Calculated properties

Compound, Case, Method, Remark, 0 K formation energy E_f relative to bulk rutile (P42/mnm) and NH3(g) [meV per cation], ΔE_bulk of the parent crystal vs. rutile (P42/mnm) [meV per cation]
I41/amd TiO2 (anatase) as a freestanding (101) slab 4 cation layers thick, "2×1 supercell, 1 NH3 adsorbed on each surface per 39 Å² cell", r²SCAN on r²SCAN+rVV10 geometries, not checked against measurements; these methods wrongly put other TiO2 phases below rutile, 27.2, -42.5